First-principles data

Mn4NBr5 in C2/m, #12 was studied in r²SCAN+U+rVV10, where its mean atomic volume equals 21.9 Å^3/atom. Th2Ni7 in R-3m, #166 was studied in r²SCAN, where its mean atomic volume equals 14.4 Å^3/atom. Within r²SCAN, Cs2PbO3 in Cmcm, #63 is found to have a mean atomic volume of 22.6 Å^3/atom. ZnSc2Se4 spinel (compare: mixture) was studied in PBEsol against the same mixture, where its PBEsol energy relative to the mixture of competing phases equals 25 meV per atom. ZrPd2Zn in P63/mmc was studied in r²SCAN, where its formation energy from the elements equals -0.68 eV/atom. Within r²SCAN, defect pyrochlore thallium metaniobate is found to have a D_calc of 7.55 g/cc, a decomposition energy ΔE_d (compound minus competing phases) of 6 meV per atom and an E_coh of 5.73 eV/atom. Within HSE06, Cs2SnO2Se in Cmcm, #63 is found to have a calculated band gap of 3.16 eV. Within r²SCAN+rVV10, TiOsP in Pnma, #62 is found to have a mean atomic volume of 13.8 Å^3/atom. Mn4SnSb3 in P-6m2, #187 was studied in r²SCAN, where its r²SCAN magnetocrystalline anisotropy field equals 1.2 T, its magnetic hardness parameter κ (r2SCAN) equals 0.80, its theoretical maximum energy product (r2SCAN) equals 192 kJ/m³ and its μ_0M (r2SCAN) equals 0.98 T. Ge in Fmmm was studied in PBE, where its D_calc equals 6.23 g/cc, its decomposition energy ΔE_d (compound minus competing phases) equals 239 meV per atom, its E_coh equals 3.49 eV/atom and its D(E_F) equals 0.36 per eV per atom. Experiment gives Ge (Fd-3m) a density of 5.36 g/cm³ (298 K). Experiment gives Ge (phase not stated) a cohesive energy of 375 kJ/mol, or 3.89 eV per atom (standard enthalpy of atomisation at 298 K). CsSmS2 in R-3m was studied in r²SCAN+rVV10, where its bulk elastic modulus equals 46 GPa. Within r²SCAN+U+rVV10, MnNbBr4Cl2 in C2, #5 is found to have a D_calc of 4.01 g/cc and a decomposition energy ΔE_d (compound minus competing phases) of 45 meV per atom.